At the rev-vdW-DF2 level, the Mo$_{3}$Si(110) surface reaction SiH$_{4}$* → SiH$_{3}$* + H* (Si-terminated slab, 17.7 at./nm² of preadsorbed Si) (slab cell with a surface area of 1.35 nm²) (remark: the saddle has no imaginary mode on a rigid slab; the search may have missed a lower arrangement of the layer) shows a r(Si···H) of the scissile bond in the transition structure of 1.89 Å, a net charge on the adsorbate at the saddle point (Bader partitioning) of -0.46 e and a ZPE difference between transition state and initial state of -0.05 eV.
At the rev-vdW-DF2 level, the decomposition of SiHCl$_{3}$* into SiCl$_{3}$* and H* over Ni/Si-terminated NiSi(010) (lattice constants ordered b < a < c) shows a r(Si···H) of the scissile bond in the transition structure of 1.89 Å, an imaginary frequency of the transition state (magnitude, rigid slab) of 40 cm-1, a net charge on the adsorbate at the saddle point (Bader partitioning) of -0.99 e and a ZPE difference between transition state and initial state of -0.01 eV.
According to rev-vdW-DF2, the reaction SiH2I2* → SiHI2* + H* on Si-terminated Mo5Si3(110) (remark: it probably has a faster way to split; further bonds break past the saddle) has a r(Si···H) of the scissile bond in the transition structure of 1.99 Å, an imaginary frequency of the transition state (magnitude, rigid slab) of 716 cm-1, a net charge on the adsorbate at the saddle point (Bader partitioning) of -0.71 e and a ZPE difference between transition state and initial state of -0.12 eV.
At the rev-vdW-DF2 level, the reaction SiH2I2* → SiHI2* + H* on Si-terminated IrSi(011) (axes b < a < c) precovered with 2.5 CH2CHCH2 per nm² (slab cell with a surface area of 1.57 nm²) shows a r(Si···H) of the scissile bond in the transition structure of 1.65 Å, an imaginary frequency of the transition state (magnitude, rigid slab) of 35 cm-1, a net charge on the adsorbate at the saddle point (Bader partitioning) of -0.02 e and a ZPE difference between transition state and initial state of -0.05 eV.